[r²SCAN] Bi3 Cu1 Zr5 (P63/mcm): shear modulus = 63 GPa, Young's modulus = 159 GPa
[HSE06+D3] Ag1 F4 Li1 O4 V2 (P2/c), neutral oxygen vacancy (Vac_{O}), under oxygen-rich conditions: defect formation enthalpy ΔH_f = 2.24 eV
[r²SCAN+rVV10] As2 Ba1 Cd1 O7 (P-1): mean atomic volume = 14.3 Å^3/atom
[r²SCAN] Ga5 Ru6 Ta1 (Cmmm): E_form = -0.46 eV/atom
[r²SCAN] ordered SrSe0.5S0.5 (R-3m): net magnetization = 0.00 μ_B/atom
[r²SCAN] ordered TiGe1.5Si0.5 (Pmma), interstitial boron (B_{i}): binding energy for single-B insertion = -2.06 eV, effective volume of one added boron atom = 12.8 Å³, change in total cell magnetisation on addition of one boron atom = 0.00 μ_B
[the study of a defect (r²SCAN, against HSE06's band edges, with one trapped carrier's self-interaction removed)] X2-Y2SiO5 (C2/c), Al on Si's site: defect formation energy at mid-gap under the most favorable growth conditions = -0.01 eV
[r²SCAN] S1 Sb2 Sc3 (Immm): Wulff shape elongation = 1.01, equilibrium morphology flatness = 1.017, proportion of the equilibrium particle surface occupied by the dominant facet type = 67 %, average surface energy of the equilibrium crystal shape = 0.52 J/m², formation energy of a 5 nm nanoparticle = -1.281 eV/atom, Wulff crystal sphericity = 0.81
[r²SCAN] Cu1 Ge4 Hf4 (C2/m), (31-3) facet: work function Φ = 3.86 eV
[r²SCAN] delta′-SrSiO3 (P21/c): shear modulus = 45 GPa, Young's modulus = 115 GPa
[r²SCAN] Sb5 Se1 Y6 (C2/m): shear modulus = 42 GPa, Young's modulus = 105 GPa
[LDA against the same mixture relaxed again] Ir1 Zn1 Zr1 (Cmcm), compare: mixture: formation energy with respect to competing phases (LDA) = -111 meV atom⁻¹
[r²SCAN+rVV10] B4 Sc1 (P4/mbm): average surface energy of the equilibrium crystal shape = 1.98 J/m², proportion of the equilibrium particle surface occupied by the dominant facet type = 61 %, equilibrium morphology flatness = 1.07, Wulff shape elongation = 1, Wulff crystal sphericity = 0.92, formation energy of a 5 nm nanoparticle = -0.382 eV/atom
[r²SCAN] Bi1 Cu3 O6 (Cmmm): mean atomic volume = 11.2 Å^3/atom
[HSE06+D3] Li2Pb2S3 (C2/m): calculated minimum direct band gap = 1.53 eV, volumetric mass density = 5.96 g/cc, formation energy ΔE_cp relative to the most competing phases = 43 meV atom⁻¹
[r²SCAN] C2 Ta1 Zr2 (C2/c), (131) facet: specific surface energy = 2.03 J/m²
[r²SCAN+rVV10] Ag1 Ga1 Hg2 Te4 (I-42m), (102) facet: specific surface energy = 0.34 J/m²
[G0W0 with the Bethe-Salpeter equation (from r²SCAN)] Ca5 N6 Si2 (C2/c) (remark: estimated for the indirect exciton, with the direct one at 3.61 eV): calculated optical gap E_opt from G_0W_0 plus the Bethe-Salpeter equation = 3.42 eV
[r²SCAN] Ag1 S2 Y4 (R-3m): E_form = -1.32 eV/atom
[r²SCAN] Ga20 O48 Os1 Sc11 (P1) (remark: the magnetic order is undecided): maximum on-site magnetic moment = 0.57 μ_B, magnetization = 0.01 T, ferromagnetic stabilization energy relative to the lowest competing magnetic order = 0.0 meV per magnetic atom
[r²SCAN] Co3 Mn2 Si1 (P-3m1): volumetric mass density = 7.87 g/cc, formation energy ΔE_cp relative to the most competing phases = 24 meV atom⁻¹, cohesive energy E_c = 4.57 eV/atom, density of states at the Fermi level = 0.23 per eV per atom
[HSE] O6 Sn3 W1 (R-3), carriers: electrons: smallest vertical energy difference, up to 5 eV, between the electron band and the next band near the conduction band edge in HSE06 = 0.37 eV
[r²SCAN] Ge7 N10 Sr1 (Pc): calculated bandgap energy = 2.78 eV
[r²SCAN] Ag2SnSe2S (Cmc21): volumetric mass density = 5.46 g/cc, formation energy ΔE_cp relative to the most competing phases = 17 meV atom⁻¹, cohesive energy E_c = 3.13 eV/atom